Calculated properties

Ni lattice-matched in-plane to an V(110) substrate, 1 monolayer
functional: r²SCAN+rVV10
remark: the slab's magnetism may be an artefact
E_vac − EF: 4.27 eV
closest film–substrate contact to V, first film layer: 2.36 Å
Bader partial charge per atom in the first layer: -0.42 e
top-layer spin magnetic moment per atom (Hirshfeld, absolute value): 0.01 μB
top-layer d-band centroid relative to the Fermi energy: -1.48 eV

CoAl (space group Pm-3m, No. 221), free-standing 0.96 nm diameter [100] nanowire, Al9Co9 per period, 18 atoms in total
functional: r²SCAN on rescaled PBEsol geometries
remark: this method missed its lab check on elements' work functions
electron work function: 4.30 eV

Mo (space group Im-3m, No. 229), free-standing 1.01 nm diameter [100] nanowire, 16 atoms/cell
functional: r2SCAN meta-GGA
remark: this method missed its lab check on elements' work functions
electron work function: 4.04 eV

Rh(111) slab with an AlF adsorbate layer, slab area 1.01 × 10⁻¹⁴ cm² per cell
functional: rev-vdW-DF2
Φ at 11.9 adsorbates per nm²: 4.70 eV
mean atoms-in-molecules (Bader) net charge per adsorbate at 11.9 per square nanometre: 1.19 e
Φ at 13.9 adsorbates per nm²: 5.03 eV
Φ at 14.9 adsorbates per nm²: 4.38 eV
Φ at 15.9 adsorbates per nm²: 3.98 eV
mean atoms-in-molecules (Bader) net charge per adsorbate at 15.9 per square nanometre: 1.28 e